At the r2SCAN level, Pt8Si2B [No. 12] shows a 5d-projected local density of states at the Fermi level per eV per platinum atom of 0.30, a 3p-projected local density of states at the Fermi level per eV per silicon atom of 0.17 and a 2p-projected local density of states at the Fermi level per eV per boron atom of 0.19.

At the r2SCAN level, Sc4Ni2InSi4 [C2/m] shows a 3d-projected local density of states at the Fermi level per eV per scandium atom of 0.41, a 3d-projected local density of states at the Fermi level per eV per nickel atom of 0.39, a 5s-projected local density of states at the Fermi level per eV per indium atom of 0.016, a 5p-projected local density of states at the Fermi level per eV per indium atom of 0.10 and a 3p-projected local density of states at the Fermi level per eV per silicon atom of 0.17.

According to r2SCAN, AuMg5 [No. 63] has a 5d-projected local density of states at the Fermi level per eV per gold atom of 0.031.

According to r2SCAN, Ga5Ni2Y4 [No. 10] has a 4d-projected local density of states at the Fermi level per eV per yttrium atom of 0.72, a 3d-projected local density of states at the Fermi level per eV per nickel atom of 0.38, a 4s-projected local density of states at the Fermi level per eV per gallium atom of 0.036 and a 4p-projected local density of states at the Fermi level per eV per gallium atom of 0.45.

According to r2SCAN, InZnFe6N2 [No. 166] has a 3d-projected local density of states at the Fermi level per eV per iron atom of 0.99, a 3d-projected local density of states at the Fermi level per eV per zinc atom of 0.022, a 5s-projected local density of states at the Fermi level per eV per indium atom of 0.020, a 5p-projected local density of states at the Fermi level per eV per indium atom of 0.11 and a 2p-projected local density of states at the Fermi level per eV per nitrogen atom of 0.12.

According to r²SCAN+rVV10, Au4Sr3Sb2 [No. 12] has a 4d-projected local density of states at the Fermi level per eV per strontium atom of 0.19, a 5d-projected local density of states at the Fermi level per eV per gold atom of 0.075, a 5s-projected local density of states at the Fermi level per eV per antimony atom of 0.014 and a 5p-projected local density of states at the Fermi level per eV per antimony atom of 0.35.

According to r2SCAN, ZnPd3Mn2 [No. 10] has a 3d-projected local density of states at the Fermi level per eV per manganese atom of 0.079, a 4d-projected local density of states at the Fermi level per eV per palladium atom of 0.044 and a 3d-projected local density of states at the Fermi level per eV per zinc atom of 0.002.

According to r2SCAN, YPdCuZn [R3m] has a 4d-projected local density of states at the Fermi level per eV per yttrium atom of 0.88, a 4d-projected local density of states at the Fermi level per eV per palladium atom of 0.15, a 3d-projected local density of states at the Fermi level per eV per copper atom of 0.076 and a 3d-projected local density of states at the Fermi level per eV per zinc atom of 0.010.

According to r²SCAN+U, Np3Rb4O10 [No. 139] has a 6d-projected local density of states at the Fermi level per eV per neptunium atom of 0.010, a 5f-projected local density of states at the Fermi level per eV per neptunium atom of 0.42 and a 2p-projected local density of states at the Fermi level per eV per oxygen atom of 0.019.

At the r²SCAN+rVV10 level, RhBiS2 [No. 156] shows a 6s-projected local density of states at the Fermi level per eV per bismuth atom of 0.017, a 6p-projected local density of states at the Fermi level per eV per bismuth atom of 0.42, a 4d-projected local density of states at the Fermi level per eV per rhodium atom of 0.087 and a 3p-projected local density of states at the Fermi level per eV per sulfur atom of 0.053.

According to r2SCAN, LaBa2TeO6 [No. 12] has a 5d-projected local density of states at the Fermi level per eV per barium atom of 0.019, a 5d-projected local density of states at the Fermi level per eV per lanthanum atom of 0.16, a 4f-projected local density of states at the Fermi level per eV per lanthanum atom of 0.10, a 5s-projected local density of states at the Fermi level per eV per tellurium atom of 0.71, a 5p-projected local density of states at the Fermi level per eV per tellurium atom of 0.008 and a 2p-projected local density of states at the Fermi level per eV per oxygen atom of 0.23.

At the r2SCAN level, GaCuPtPd [No. 47] shows a 4d-projected local density of states at the Fermi level per eV per palladium atom of 0.097, a 5d-projected local density of states at the Fermi level per eV per platinum atom of 0.12, a 3d-projected local density of states at the Fermi level per eV per copper atom of 0.060, a 4s-projected local density of states at the Fermi level per eV per gallium atom of 0.094 and a 4p-projected local density of states at the Fermi level per eV per gallium atom of 0.15.

At the r2SCAN level, Hf2Sc3MgN6 [No. 12] shows a 3d-projected local density of states at the Fermi level per eV per scandium atom of 0.24, a 5d-projected local density of states at the Fermi level per eV per hafnium atom of 0.26 and a 2p-projected local density of states at the Fermi level per eV per nitrogen atom of 0.041.

At the r2SCAN level, ordered Zr0.5Ti2.5Ru2 [No. 123] shows a 4d-projected local density of states at the Fermi level per eV per zirconium atom of 0.74, a 3d-projected local density of states at the Fermi level per eV per titanium atom of 0.43 and a 4d-projected local density of states at the Fermi level per eV per ruthenium atom of 0.12.

At the r2SCAN level, MnCr3Ta2 [No. 166] shows a 5d-projected local density of states at the Fermi level per eV per tantalum atom of 0.53, a 3d-projected local density of states at the Fermi level per eV per chromium atom of 0.84 and a 3d-projected local density of states at the Fermi level per eV per manganese atom of 0.92.

At the r2SCAN level, Al2Ti2Sc [No. 127] shows a 3d-projected local density of states at the Fermi level per eV per scandium atom of 1.16, a 3d-projected local density of states at the Fermi level per eV per titanium atom of 1.92 and a 3p-projected local density of states at the Fermi level per eV per aluminum atom of 0.18.

At the r2SCAN level, In4Ag6Sr [No. 174] shows a 4d-projected local density of states at the Fermi level per eV per strontium atom of 0.69, a 4d-projected local density of states at the Fermi level per eV per silver atom of 0.058, a 5s-projected local density of states at the Fermi level per eV per indium atom of 0.093 and a 5p-projected local density of states at the Fermi level per eV per indium atom of 0.58.

According to r2SCAN, Zn4Fe3 [No. 176] has a 3d-projected local density of states at the Fermi level per eV per iron atom of 0.47 and a 3d-projected local density of states at the Fermi level per eV per zinc atom of 0.008.

At the r2SCAN level, La2Rh3SnGe4 [P-4m2] shows a 4p-projected local density of states at the Fermi level per eV per germanium atom of 0.26.

At the r2SCAN level, Ti8Sb [No. 139] shows a 3d-projected local density of states at the Fermi level per eV per titanium atom of 1.08, a 5s-projected local density of states at the Fermi level per eV per antimony atom of 0.049 and a 5p-projected local density of states at the Fermi level per eV per antimony atom of 0.25.

At the r2SCAN level, La5Cu3 [P4/mmm] shows a 5d-projected local density of states at the Fermi level per eV per lanthanum atom of 1.05, a 4f-projected local density of states at the Fermi level per eV per lanthanum atom of 0.12 and a 3d-projected local density of states at the Fermi level per eV per copper atom of 0.13.

According to r2SCAN, Hf5Co4In [P4/mmm] has a 5d-projected local density of states at the Fermi level per eV per hafnium atom of 0.63, a 3d-projected local density of states at the Fermi level per eV per cobalt atom of 0.22, a 5s-projected local density of states at the Fermi level per eV per indium atom of 0.011 and a 5p-projected local density of states at the Fermi level per eV per indium atom of 0.29.

At the r2SCAN level, Zn5OsSc6 [No. 65] shows a 3d-projected local density of states at the Fermi level per eV per scandium atom of 0.88, a 5d-projected local density of states at the Fermi level per eV per osmium atom of 0.20 and a 3d-projected local density of states at the Fermi level per eV per zinc atom of 0.017.

According to r2SCAN, Nb2P5 [No. 62] has a 4d-projected local density of states at the Fermi level per eV per niobium atom of 0.88 and a 3p-projected local density of states at the Fermi level per eV per phosphorus atom of 0.18.